We ran DFT-r2SCAN on EuMgPb2 (P4/mmm) and found that its formation energy is -0.5 eV atom⁻¹. We ran DFT-r2SCAN on the In-Sn-Bi compound In2Sn4Bi (No. 65) and found that its In-5s N(EF) per eV per In atom is 0.12, its In-5p N(EF) per eV per In atom is 0.34, its Sn-5s N(EF) per eV per Sn atom is 0.085, its Sn-5p N(EF) per eV per Sn atom is 0.42, its Bi-6s N(EF) per eV per Bi atom is 0.031 and its Bi-6p N(EF) per eV per Bi atom is 0.61.